Simulation summary

Within r2SCAN, BaGe<sub>7</sub>As<sub>6</sub>P<sub>6</sub> [P-1] is found to have a cell volume per atom of 23.2 A^3/atom.
Within HSE06, a Sn<sub>3</sub>Au<sub>2</sub>(11-20) slab [R-3c] (10.9 Å film) is found to have a calculated bandgap of 0.00 eV.
Within PBEsol, an ordered Sn<sub>0.5</sub>Ge<sub>0.5</sub>S<sub>0.5</sub>Se<sub>0.5</sub>(100) slab [Pmmn] (4.0 Å film) is found to have a valence band maximum below the vacuum level of 4.87 eV.
a Mo<sub>3</sub>Ta<sub>2</sub>(101) slab [P4/mmm] (12.5 Å film) was studied in r²SCAN+SOC (remark: doubtful: it includes the strain energy of another functional's geometry), where its specific surface energy equals 3.52 J/m^2.
Within optPBE-vdW, the (10-10) surface of Sc4AgIn2Ga [R-3m] (5.6 Å film) is found to have a calculated bandgap of 0.00 eV.
Within HSE06, the neutral v<sub>Ta</sub> defect in VTaO<sub>5</sub> [Pmc2<sub>1</sub>] (28-atom cell) is found to have a calculated HOMO-LUMO energy gap ΔE<sub>HL</sub> of 0.826 eV, a cell spin magnetic moment of 3 μ_B and a maximum site-projected spin moment of 1.332 μ_B.
Within r²SCAN+D3(BJ), ScPS4 [P-1] is found to have an enthalpy of formation of -1.17 eV/atom.
Within PET-OMat-S (machine-learned potential), the Ga<sub>Al</sub> defect (site 1 of 3) in Al<sub>4</sub>In<sub>3</sub>MgSr<sub>2</sub> [P-4m2] (1 in 16) is found to have a substitutional energy of -0.18 eV.
The Na<sub>Li</sub> defect in Sr<sub>2</sub>LiSiO<sub>4</sub>F [P2<sub>1</sub>/m] (1 in 4) was studied in B1WC, where its calculated largest E<sub>g</sub> near the Fermi energy equals 6.225 eV and its calculated HOMO-LUMO energy gap ΔE<sub>HL</sub> equals 6.225 eV.
The (110) surface of NaAuC2 [P4/mmm] (13.1 Å film) was studied in LDA, where its specific surface energy equals 0.25 J/m^2.
a FeHfScMg(110) slab [P4mm] (10.8 Å film) was studied in mTASK, where its work function φ equals 3.28 eV.
Within HSE06, the (100) surface of Ni4Zn [I4/m] (8.3 Å film) is found to have a total magnetic moment per atom of 0.66 μB/atom.
MnIrPt2 [P4/mmm] was studied in LDA, where its near-Fermi-level density of states (DOS, window half-width ≈ 0.4 eV) equals 0.914 states/eV per atom and its maximum site-projected spin moment equals 3.360 μ_B.
The (101) surface of Zr2Ni2Sb [P4/mbm] (9.6 Å film) was studied in AM05, where its work function φ equals 3.04 eV.
Within GAM, Nb substituting for Ti in Ti2Ni2Ag [P4/mbm] (1 in 12) is found to have a substitutional energy of 0.62 eV.
a Zr<sub>3</sub>C<sub>2</sub>O(010) slab [C2/m] (9.8 Å film) was studied in AM05, where its work function φ equals 2.36 eV.